Compound, Space group, System, Functional, Remark, Result
tetragonal CdMnOS, P4/nmm, lattice parameters set to CdCoOS values, r2SCAN, -, nearest-neighbor distance averaged over all atoms 2.278 Å; mean distance d_avg of the 4 nearest atoms from the Mn site 1.996 Å
Na2ScTiO4, P2/m, on the lattice of Na2ScCrO4, r2SCAN, -, nearest-neighbor distance averaged over all atoms 2.145 Å; mean distance d_avg of the 6 nearest atoms from the Ti site 2.075 Å
tetragonal GdMnSi, P4/nmm, "(100) biaxial strain, ε∥ = +1%, ε⊥ = 0", PBEsol, -, nearest-neighbor distance averaged over all atoms 2.577 Å; shortest Si–X distance (X in the first shell) 2.399 Å; maximum distance from Si to its first-shell neighbors 2.406 Å
hexagonal Y3PdNiCuSi3, P-6, "(0001) biaxial strain, ε∥ = +2.4%, ε⊥ = 0", r2SCAN, -, nearest-neighbor distance averaged over all atoms 2.691 Å; shortest Pd–X distance (X in the first shell) 2.826 Å; maximum distance from Pd to its first-shell neighbors 2.890 Å
orthorhombic Pd3S, Cmcm, "(010) biaxial strain, ε∥ = +2%, ε⊥ = 0", r2SCAN, -, nearest-neighbor distance averaged over all atoms 2.335 Å; shortest Pd–X distance (X in the first shell) 2.310 Å; maximum distance from Pd to its first-shell neighbors 2.436 Å
rhombohedral TcCuF6, R-3, -, r2SCAN, -, nearest-neighbor distance averaged over all atoms 1.930 Å; unit cell dimension c 13.91 Å; mean distance d_avg of the 6 nearest atoms from the Cu site 2.043 Å
tetragonal SnZrO3, P4mm, "uniaxial [110] strain of +1%, laterally clamped", r2SCAN, doubtful, nearest-neighbor distance averaged over all atoms 2.102 Å
RuAsS, P21, on the lattice of RuAsSe, r2SCAN, -, nearest-neighbor distance averaged over all atoms 2.403 Å; mean distance d_avg of the 4 nearest atoms from the S site 2.456 Å
Sc3S4, C2/m, "-2.25% biaxial strain in the (010) plane, other dimensions held", r2SCAN, -, nearest-neighbor distance averaged over all atoms 2.525 Å; shortest Sc–X distance (X in the first shell) 2.501 Å; maximum distance from Sc to its first-shell neighbors 2.593 Å
monoclinic Cs2InSb, P21/m, "uniaxial [010] strain of +1%, laterally clamped", HSE06, -, nearest-neighbor distance averaged over all atoms 3.440 Å; shortest In–X distance (X in the first shell) 2.943 Å; maximum distance from In to its first-shell neighbors 2.943 Å
rhombohedral Cu5Ge, R32, "uniaxial [11-20] strain of +1.5%, laterally clamped", r2SCAN, -, nearest-neighbor distance averaged over all atoms 2.567 Å; shortest Cu–X distance (X in the first shell) 2.565 Å; maximum distance from Cu to its first-shell neighbors 2.607 Å
monoclinic Ca4Zn2N2AsP, Pm, lattice parameters set to Sr4Zn2N2AsP values, HSE06, -, nearest-neighbor distance averaged over all atoms 2.260 Å; average first-shell bond length around the Ca site 2.570 Å
monoclinic CuZnS2O8, C2/m, "(001) biaxial strain, ε∥ = +2.25%, ε⊥ = 0", HSE06, -, nearest-neighbor distance averaged over all atoms 1.551 Å; shortest O–X distance (X in the first shell) 1.459 Å; maximum distance from O to its first-shell neighbors 1.487 Å
monoclinic AsSb5, Cm, "(001) biaxial strain, ε∥ = -2.4%, ε⊥ = 0", r²SCAN+D3(BJ), -, nearest-neighbor distance averaged over all atoms 2.758 Å; shortest As–X distance (X in the first shell) 2.664 Å; maximum distance from As to its first-shell neighbors 2.688 Å
tetragonal Na2Sc2As2O, I4/mmm, "uniaxial [001] strain of +3.6%, laterally clamped", r2SCAN, -, nearest-neighbor distance averaged over all atoms 2.538 Å; shortest Sc–X distance (X in the first shell) 2.148 Å; maximum distance from Sc to its first-shell neighbors 2.148 Å
hexagonal CuSn6Sb2, P-62m, lattice parameters set to CuIn6Sb2 values, r2SCAN, -, nearest-neighbor distance averaged over all atoms 2.904 Å; average first-shell bond length around the Sn site 3.258 Å
triclinic C12H10Br2ZnN2O4, P-1, lattice parameters set to C12H10Cl2ZnN2O4 values, HSE06+D3, -, nearest-neighbor distance averaged over all atoms 1.261 Å; mean distance d_avg of the 5 nearest atoms from the Br site 2.611 Å
WSnSeS3, -, sheet, r2SCAN, -, nearest-neighbor distance averaged over all atoms 2.467 Å; height difference Δz between the highest and lowest atoms 3.251 Å; a-axis lattice constant 3.347 Å; lattice parameter b 6.423 Å; mean distance d_avg of the 6 nearest atoms from the Sn site 2.718 Å
ε-iron, -, "uniaxial [1-100] strain of +3%, laterally clamped", r2SCAN, -, nearest-neighbor distance averaged over all atoms 2.391 Å; shortest Fe–X distance (X in the first shell) 2.391 Å; maximum distance from Fe to its first-shell neighbors 2.489 Å
Ru4Cu, I4/m, +5.4% shear strain between [100] and [001], r2SCAN, -, nearest-neighbor distance averaged over all atoms 2.571 Å; shortest Cu–X distance (X in the first shell) 2.543 Å; maximum distance from Cu to its first-shell neighbors 2.737 Å
CaB2O3F2, P31m, on the lattice of SrB2O3F2, HSE06, -, nearest-neighbor distance averaged over all atoms 1.574 Å; mean distance d_avg of the 9 nearest atoms from the Ca site 2.660 Å
trigonal HfTaVN3, P3m1, lattice parameters set to HfTaNbN3 values, r2SCAN, -, nearest-neighbor distance averaged over all atoms 2.204 Å; mean distance d_avg of the 6 nearest atoms from the V site 2.188 Å
FeIn5, I4/mcm, -, r2SCAN, -, nearest-neighbor distance averaged over all atoms 2.862 Å; a-axis lattice constant 7.108 Å; unit cell dimension c 10.94 Å; average first-shell bond length around the In site 3.064 Å
cubic Bi12HfO20, I23, "(001) biaxial strain, ε∥ = +3.6%, ε⊥ = 0", r2SCAN, -, nearest-neighbor distance averaged over all atoms 2.079 Å; shortest Bi–X distance (X in the first shell) 2.067 Å; maximum distance from Bi to its first-shell neighbors 2.280 Å